Simulation summary

We ran DFT (PBEsol) on Ni3Cd (I4/mmm, no. 139) (AFM, alternating (100) planes) and found that its crystal density is 9.685 g/cm3 and its average nearest-neighbor distance ⟨d_NN⟩ is 2.591 angstrom.

We ran DFT (PBEsol) on CaCuOS (P6_3mc, no. 186) and found that its crystal density is 3.908 g/cm3, its average nearest-neighbor distance ⟨d_NN⟩ is 2.078 angstrom, its unit-cell edge length a is 3.693 angstrom, its lattice constant c is 10.91 angstrom and its mean first-shell distance at the Cu site is 1.918 angstrom.

We ran DFT (r2SCAN) on Pb3SiO (Pm-3m, no. 221) and found that its crystal density is 9.035 g/cm3, its average nearest-neighbor distance ⟨d_NN⟩ is 2.688 angstrom, its unit-cell edge length a is 4.964 angstrom and its average nearest-neighbor distance at the 2-coordinate Pb site is 2.482 angstrom.

When YRhP (I41md) is calculated with DFT (PBEsol), the crystal density is 6.835 g/cm3, the average nearest-neighbor distance ⟨d_NN⟩ is 2.527 angstrom, the unit-cell edge length a is 3.913 angstrom, the lattice constant c is 14.14 angstrom and the average nearest-neighbor distance at the 12-coordinate Y site is 3.026 angstrom.